Simulation summary

PBEsol+DMFT gives the (001) surface of Ti6C2O (P42/mnm) (9.2 Å film) a maximum PM-phase persistent d-shell moment of 0.323 Bohr magnetons, a largest instantaneous d-shell magnetic moment of 1.613 Bohr magnetons and a m*/m$_{band}$ of 1.300. PBEsol+DMFT predicts that a B dopant on a N site in antiperovskite PtCr$_{3}$N (1 out of 8) has a maximum PM-phase persistent d-shell moment of 0.848 Bohr magnetons and a largest instantaneous d-shell magnetic moment of 2.210 Bohr magnetons. PBEsol+DMFT predicts that Cd substituting for Zn in ilmenite-type ZnTiO3 (R-3) (1 in 8) has a maximum PM-phase persistent d-shell moment of 0.025 Bohr magnetons and a largest instantaneous d-shell magnetic moment of 1.173 Bohr magnetons. PBEsol+DMFT gives a Ge dopant on a Si site in Al$_{3}$MnSc$_{3}$Si$_{2}$ (P31m, no. 157) (1 out of 6) (remark: not the ground state) a maximum PM-phase persistent d-shell moment of 1.951 Bohr magnetons and a largest instantaneous d-shell magnetic moment of 2.574 Bohr magnetons.